rhombohedral BGa₄P₄Sb in R3m by PET-MAD-S 1.6 (machine-learned potential) => bulk elastic modulus 79 GPa
rhombohedral ordered Zn₀.₈Hg₀.₂Te in R3m by MACE-MPA-0 (machine-learned potential) => bulk elastic modulus 43 GPa
monoclinic Au₃Tl₂InO₆ in C2/m by DFT-PBEsol => bulk elastic modulus 114 GPa
triclinic Li₆Br₂ICl₃ in P1 by DFT-PBEsol => bulk elastic modulus 22 GPa
orthorhombic YInSe₂ in Amm2 by DFT-PBEsol => bulk elastic modulus 66 GPa
Ca6SiGeO2 in Fm-3m by BEEF-vdW => bulk elastic modulus 56 GPa
tetragonal Sr₄ZnAu in P4/mmm by PET-OMat-S (machine-learned potential) => bulk elastic modulus 18 GPa
monoclinic TiRhCu in C2/c by DFT-HSE06 => bulk elastic modulus 188 GPa